Calculated properties

formula; symmetry; system; functional; remark; result
RbIrGe; P4/nmm; -; r²SCAN; -; cell volume per atom 33.0 Å³/atom
KNaSr₂Ti₂Ta₂N₈; P4/nmm; -; HSE; -; calculated band gap E_g 1.31 eV
K16Cd8Te15; C2; -; r2SCAN+rVV10; -; incompressibility 17 GPa
TaTe₂I₂; C2/m; -; optB86b-vdW; -; ΔE_f -0.29 eV per atom
BaCaCdGa₂GeO₈; Pc; -; r²SCAN; -; ΔE_f -2.22 eV per atom
CoGe₃; Cmmm; -; r²SCAN; -; "highest magnetic moment on any atom 0.79 μB; J_s 0.00 T; absolute DOS spin polarization at E_F 0.00 %; FM stabilisation energy against the most favourable competing order -6.4 meV per magnetic atom"
Ni₃GeSb; Pnma; -; r²SCAN; -; incompressibility 153 GPa
K6CaHg4Se4; P-43m; -; HSE; -; "calculated min. direct gap 2.67 eV; calculated SOC-corrected band gap 2.45 eV"
Ta3V7O25; P4/n; -; r²SCAN; -; "shear modulus μ 42 GPa; Young's modulus E 96 GPa"
Mg11V10O21; Cm; -; r²SCAN; -; net magnetic moment μ 0.00 Bohr magnetons per atom
SrNdCu4; C2/m; -; r²SCAN; 4f moments left out; net magnetic moment μ 0.00 Bohr magnetons per atom
FeNiP; P4/nmm; (201) surface; r²SCAN; -; WF 4.65 eV
UTaC2; R-3m; -; r²SCAN; -; incompressibility 224 GPa
Lu₇Pt₁₆Cu₇BeAl; Imm2; -; r²SCAN; -; "theoretical density 15.91 g cm⁻³; E_coh 5.76 eV per atom; DOS(E_F) 0.187 per eV per atom"
AlV(P₂O₇)₂; P1̄; -; r2SCAN+rVV10; -; "theoretical density 2.71 g cm⁻³; energy relative to competing phases 35 meV per atom; E_coh 5.64 eV per atom"
Ca3AuSi4; P-6; -; r²SCAN; -; calculated band gap E_g 0.00 eV
Ti6MnCu4Cd2; I4/mmm; (001) surface, no spin; r²SCAN; -; WF 3.53 eV
LaAlTeO₆; P3̄1c; -; r²SCAN; -; "theoretical density 5.54 g cm⁻³; energy relative to competing phases -25 meV per atom; E_coh 5.57 eV per atom"
KLiBa₂Th₄CO₃F₁₂; Cmmm; (001) surface; r2SCAN+rVV10; -; "ionisation potential from a semi-local functional 1.34 eV; CBM depth below vacuum (semi-local functional) -1.90 eV"
Li₂MgGeSe₄; P2₁; -; HSE; -; calculated band gap E_g 2.93 eV
CaGdPt₂; P4/mmm; -; r²SCAN; -; incompressibility 86 GPa
Ca₂Cu₆Pt₇AuO₂₄; P1̄; -; r²SCAN; -; "theoretical density 9.41 g cm⁻³; energy relative to competing phases 60 meV per atom; E_coh 4.35 eV per atom; DOS(E_F) 0.04 per eV per atom"
LiSr₆La₂V₃O₁₆; P1̄; (001) surface, on: anion; r2SCAN+U; -; E_ads(CH₃) on an anion 0.18 eV
Ta₂O₅ (tantala); I4̄; (101) surface; r²SCAN; -; surface formation energy 1.04 J/m^2